Computed values

## Cd₂PtI₈ (C2/m)
r2SCAN+rVV10 results
electrons per atom (filled shells, Cd 4d): 10
band centre from the valence band top (filled shells, Cd 4d): -8.04 eV
electrons per atom (filled shells, Pt 5d): 8.6
band centre from the valence band top (filled shells, Pt 5d): -3.56 eV
electrons per atom (filled shells, I 5p): 5.3
band centre from the valence band top (filled shells, I 5p): -1.80 eV

## Ca₃PdGa₂ (Pnma)
DFT (r2SCAN) results
electrons per atom (filled shells, Pd 4d): 9.5
band centre from the Fermi level (filled shells, Pd 4d): -3.29 eV
electrons per atom (filled shells, Ga 4s): 1.6
band centre from the Fermi level (filled shells, Ga 4s): -5.99 eV
electrons per atom (filled shells, Ga 4p): 2.9
band centre from the Fermi level (filled shells, Ga 4p): -1.47 eV

## Pd₃ZnIn₂ (P4/mmm)
DFT (r2SCAN) results
electrons per atom (filled shells, In 5p): 2.2
band centre from the Fermi level (filled shells, In 5p): -3.95 eV

## Hf₂CuGe₂ (C2/m)
DFT (r2SCAN) results
electrons per atom (filled shells, Hf 5d): 3.2
band centre from the Fermi level (filled shells, Hf 5d): -2.46 eV
electrons per atom (filled shells, Cu 3d): 9.6
band centre from the Fermi level (filled shells, Cu 3d): -4.01 eV
electrons per atom (filled shells, Ge 4s): 1.3
band centre from the Fermi level (filled shells, Ge 4s): -9.65 eV